C interstitial near the SiO₂/4H-SiC(112̄0) interface, bonded to 1 C + 3 Si at q = +2 and 1 C + 3 Si at q = -2, 4H-SiC, 0.7 Å from interface 2; HISS (remark: one site in one model; includes a wider rearrangement of the stack; the defect moves or rebonds away from this site; not converged with the cell's size; its depth differs with its charge; the same calculation in HSE06 missed its lab check); effective correlation energy U for defect charge q = +1 1.14 eV; effective correlation energy U for defect charge q = 0 1.75 eV